First-principles data

bare Cu(111), reaction Ru(EtCp)(dmpd) → C14H19Ru* + H* (by C-H scission; Ru(EtCp)(dmpd) = (2,4-dimethylpentadienyl)(ethylcyclopentadienyl)ruthenium) at a full inhibitor layer of acetylacetone (enol) (bound by Hacac → C5H7O2* + ½ H2; 2.7 per nm²), 1.48 nm² cell
functional: r²SCAN+rVV10
remark: an unconfirmed saddle; the inhibitors move aside, over an unknown barrier
Bader charge of the reacting Cu atom at the transition state: 0.19 e
Bader charge of the reacting C atom at the transition state: -0.24 e
Bader charge of the reacting H atom at the transition state: -0.07 e